DFT results

According to transition-state theory on rev-vdW-DF2//r²SCAN+rVV10, the reaction O-H* + MoO2Cl2 → O-MoO2Cl* + HCl at a full inhibitor layer of (diethylamino)trimethylsilane (bound by SiMe3(NEt2) + H* → SiC3H9* + C4H11N; 2.8 per nm²) on amorphous SiO2 with 4.1 OH/nm² (1.45 nm² periodic slab, gas held at 10 Pa) (remark: not checked against measurements; one patch of a glass that a learned potential made; the slab has a lower form; with estimated vibrations) has a base-10 logarithm of the per-site net rate in s⁻¹ at 250 °C, assuming no competing reactions of -10.4, a base-10 logarithm of the per-site net rate in s⁻¹ at 400 °C, assuming no competing reactions of -8.3 and a base-10 logarithm of the per-site net rate in s⁻¹ at 550 °C, assuming no competing reactions of -7.0.
At the B3LYP-D4/C-PCM with no outer waters level, the neutral complex [Ti(C5H8NO2)(OH)3(H2O)] in water (distorted octahedral, singlet, ligand bound by 1 amine N and 1 carboxyl O; ligand, in any protonation state: L-prolinate) shows a Ti–O(carboxyl) bond length of 2.018 Å, a Ti–N(amine) bond length of 2.252 Å, a shortest bond distance r(Ti–OH) of 1.835 Å, a longest Ti–OH bond of 1.855 Å and a Ti–OH2 bond length of 2.306 Å.
At the PBE0-D3(BJ)/SMD//B3LYP-D4 level, cleavage of the Hf–O bond by the oxygen atom of NH2OH in a Hf(OH)3-OHf(OH)3 cluster representing HfO2 in water (3 added explicit waters, c(etchant) = 1 mol/L, via initial addition of the new group to the metal) (remark: this method missed its lab check; the metal has fewer neighbors than in many solids, so may react far more easily than its film; the metal may hold too few waters; ωB97M-V's barriers on metals are below measured ones; forms with a further bridge, which can be much lower, were left out) shows a Δ‡G at 25 °C (greatest increase from the reactants or any preceding local minimum, counting those off the path) of 59.9 kJ mol⁻¹ and a log10(k_Eyring/s⁻¹) per bond at 25 °C with 1 mol/L etchant of 2.3.
At the optB88-vdW//rev-vdW-DF2 level, the H-transfer step from adsorbed CHCCHCCCHCHO to the Ru(10-11) surface, CHCCHCCCHCHO* → CHCCHCCCHCO* + H* (remark: the same calculation in rev-vdW-DF2 missed its lab check) shows an activation barrier relative to the adsorbed reactant of 0.20 eV and a transition-state energy relative to the gas-phase reactant of -7.02 eV.
According to PBE0-D3(BJ)/SMD//B3LYP-D4 with no outer waters, the aqueous conversion of [Y(H3SiO4)(H2O)7]²⁺ (dodecahedral, singlet, ligand bound by 1 O, protonated at O ×3) to [Y(H3SiO4)(H2O)8]²⁺ (tricapped trigonal prismatic, singlet, ligand bound by 1 O, protonated at O ×3) (balanced by liquid water; ligand, in any protonation state: silicate) (remark: not checked against measurements) has a Gibbs energy change under standard-state conditions at 25 °C of 31.5 kJ mol⁻¹.
At the r²SCAN level, an O atom (bonded to 2 In and 1 Zn; 2.85 Å from the defect) at an O vacancy (charge 0; the missing O was bonded to 1 In and 2 Zn; nearest metals In at 2.0 Å, Zn at 2.2 Å, Zn at 2.6 Å, Ga at 3.1 Å and Ga at 3.3 Å) in underdense amorphous InGaZnO4 of density 4.75 g/cm³ (remark: such values missed their lab check; a learned potential made the glass; includes a lasting rearrangement of the glass) shows a C_Q(¹⁷O) of 4.87 MHz and a quadrupolar asymmetry of 0.50.
At the optB88-vdW//rev-vdW-DF2 level, the bond-breaking step that turns adsorbed CH3C(CH3)NC into adsorbed CH3C(CH2)NC plus hydrogen adatom on Ni/Si-terminated NiSi(111) (remark: not checked against measurements; the surface itself rearranges) shows a reaction energy relative to isolated adsorbed species, without coadsorbate interactions of -0.21 eV.
According to ωB97M-V//r²SCAN+rVV10, ZrCp(NMe2)3 adsorbed on hydroxylated α-Al2O3(0001), with 15.3 bridging OH per nm² (molecular adsorption, coverage 0.73 nm⁻²) (remark: not checked against measurements) has an adsorption energy (negative if bound) of -1.22 eV.